Calculated properties

r2SCAN+rVV10 gives amorphous Si0.58Al0.42OxNy (N/(N+O) = 0.18) (remark: a learned potential made the glass) a density (d) of 2.734 g/cm³, an elastic modulus of 128 GPa, a cation coordination number (mean) of 4.12, a mean bond length of 1.724 Å and a formation energy of -2.66 eV atom⁻¹. r2SCAN+rVV10 gives amorphous Zn0.79Sn0.21O1.21 (remark: a learned potential made the glass) a density (d) of 5.859 g/cm³, an elastic modulus of 97.1 GPa, a cation coordination number (mean) of 4.55, a mean bond length of 2.005 Å and a formation energy of -1.61 eV atom⁻¹. r2SCAN+rVV10 predicts that amorphous In55Zn45 oxide (remark: a learned potential made the glass) has a density (d) of 6.389 g/cm³, an elastic modulus of 98.1 GPa, a cation coordination number (mean) of 4.96, a mean bond length of 2.095 Å and a formation energy of -1.67 eV atom⁻¹. a learned potential gives amorphous As50S43Te7 a mass per unit volume of 3.531 g/cm³, an atomic density of 35.34 atoms/nm³ and a ⟨r⟩ of 2.517. r2SCAN+rVV10 gives amorphous Sb21Ge12S54Se13 (remark: a learned potential made the glass) a density (d) of 3.705 g/cm³, an elastic modulus of 19.2 GPa, a ⟨CN⟩ of 2.54, a mean bond length of 2.394 Å and a formation energy of -0.194 eV atom⁻¹. DFT (r2SCAN) gives amorphous Ta0.58Ba0.34Al0.08O1.91 (remark: a learned potential made the glass) a static dielectric constant of 14.6. DFT (r2SCAN) predicts that amorphous Si92Mg8 oxynitride with 5% N (remark: a learned potential made the glass) has a static dielectric constant of 4.54. DFT (r2SCAN) gives amorphous B15Co74Ti11 (remark: a learned potential made the glass) a density (d) of 7.912 g/cm³, a ⟨CN⟩ of 12.2, a mean bond length of 2.467 Å and a formation energy of -0.0313 eV atom⁻¹. r2SCAN+rVV10 gives amorphous Zn73Ga27 oxide (remark: a learned potential made the glass) a density (d) of 5.405 g/cm³, an elastic modulus of 93.8 GPa, a cation coordination number (mean) of 4.25, a mean bond length of 1.959 Å and a formation energy of -1.68 eV atom⁻¹. DFT (r2SCAN) predicts that amorphous Sb13Si11Se76 (remark: a learned potential made the glass) has a static dielectric constant of 13.7. r2SCAN+rVV10 gives amorphous Si0.8Ca0.2OxNy (N/(N+O) = 0.07) (remark: a learned potential made the glass) a density (d) of 2.551 g/cm³, an elastic modulus of 75.6 GPa, a cation coordination number (mean) of 4.42, a mean bond length of 1.857 Å and a formation energy of -2.88 eV atom⁻¹. r2SCAN+rVV10 gives amorphous S59Se29Si12 (remark: a learned potential made the glass) a density (d) of 2.616 g/cm³, an elastic modulus of 10.2 GPa, a ⟨CN⟩ of 2.24, a mean bond length of 2.173 Å and a formation energy of -0.150 eV atom⁻¹.